Computed values

At the HSEsol level, the (010) surface of MgHg2Se3 [Imm2] (12.9 Å film) shows a calculated E_g of 1.55 eV. At the rMS-RPBEl level, rhombohedral SrCa2MgAu4 (10-10) [R-3m] (7.2-Å-thick slab) (remark: doubtful: it includes the strain energy of another functional's geometry) shows a specific surface energy of 0.62 J/m^2. According to DFT-r2SCAN, the (11-20) surface of SrCaAg2As2 [P-3m1] (6.7 Å film) has an average nearest-neighbor distance of 2.789 angstrom, a slab thickness d between the centres of the outermost atoms of 4.907 angstrom and a min. internuclear distance of 2.606 angstrom. At the SevenNet-l3i5 (machine-learned potential) level, monoclinic Ir3Se2Te4 [C2/m] shows a K_0 of 81 GPa. According to TM, Ni-site Co in orthorhombic Hf2TiNi4Si4 [Immm] (substituted fraction x = 1/12) has a DOS near E_F (about ±0.4 eV) of 0.433 states/eV per atom. At the DFT-r2SCAN level, Sn-site Pb in monoclinic ordered CdSnP0.5Sb1.5 [C2] (substituted fraction x = 1/8) shows a ΔE_sub of 0.41 eV. According to DFT-r2SCAN, hexagonal LaSF (11-20) [P-6m2] (12.3-Å-thick slab) has a specific surface energy of 0.93 J/m^2. According to r2SCAN+D3(BJ), Pt substituting for Mg in MgAl2O4 [Cmcm] (1 in 6) has a calculated maximum bandgap in the neighbourhood of the Fermi energy of 2.368 eV and a calculated HOMO-LUMO energy gap ΔE_HL of 2.368 eV. At the DFT-PBEsol level, hexagonal IrZn2Ge [P6_3/mmc] shows a formation energy per atom of -0.24 eV per atom. According to DFT-r2SCAN, orthorhombic ScZr5Rh6 (010) [Cmmm] (20.7-Å-thick slab) has a WF of 3.91 eV. At the DFT-PBEsol level, monoclinic YLu3S4Te2 [C2] (remark: doubtful: it relaxed to a cell whose proportions differ from the given one's by over 8%) shows a cell volume per atom of 27.7 Å^3/atom. According to DFT-HSE06, tetragonal Zr4NbZn3 [P4/mmm] has a c33 of 130.1 GPa, a c44 of 66.53 GPa and a Poisson's ratio (Hill) of 0.357. At the DFT-r2SCAN level, Pb substituting for Ag (next to 8 Ag, 2 Al and 2 In) in Ag6InAl [P4/mmm] (1 in 24) shows a lattice parameter along the a axis of 4.155 angstrom, a lattice parameter c of 8.300 angstrom, an average distance from the dopant site to its 12 nearest neighbors of 3.033 angstrom and a volume change per atom of 2.442 %. According to GAM, monoclinic ScHfTe4 [P2/m] has a DOS near E_F (about ±0.4 eV) of 0.406 states/eV per atom. At the DFT (LDA) level, rhombohedral Fe3Ir (0001) [R-3m] (5.1-Å-thick slab) shows a magnetic moment of 1.90 Bohr magnetons per atom. According to DFT-PBEsol, monoclinic VReCoPt [P2/m] (remark: doubtful: it relaxed to a cell whose proportions differ from the given one's by over 8%) has a K_0 of 306 GPa. At the DFT-PBEsol level, tetragonal double perovskite Ba2YTaO6 (100) (8.9-Å-thick slab) shows an E_vac − E_VBM of 5.59 eV. At the HSE12 level, monoclinic Ca2CrNbO6 (010) [P2_1/c] (11.0-Å-thick slab) (remark: not the ground state) shows an E_vac − E_VBM of 6.43 eV. At the DFT-HSE06 level, orthorhombic CoNi2 [Immm] shows a DOS near E_F (about ±0.2 eV) of 0.321 states/eV per atom, a near-E_F spin polarization of -36.60 % and a largest atomic spin magnetic moment of 2.161 Bohr magnetons. According to HISS, trigonal Cd2HgSSe2 (11-20) [P3m1] (10.6-Å-thick slab) has an E_vac − E_VBM of 6.41 eV. According to r2SCAN-L, a neutral Ni monovacancy in orthorhombic CaPdNiAl5 [Imm2] (cell size N_atoms = 32) has a DOS near E_F (about ±0.4 eV) of 0.358 states/eV per atom. At the DFT-HSE06 level, rhombohedral Mg3Y4Bi [R-3m] shows a DOS near E_F (about ±0.2 eV) of 0.573 states/eV per atom. At the DFT-HSE06 level, the (110) surface of Pd3NiCu2 [P4/mmm] (8.3 Å film) shows a magnetic moment of 0.30 Bohr magnetons per atom. According to DFT-r2SCAN, a neutral Al-on-As antisite (next to 1 Al and 3 Ga) in triclinic Ga2Al2N3As [P1] (32-atom cell, chemical potentials of the pure elements) has a ΔE_f of 2.78 eV.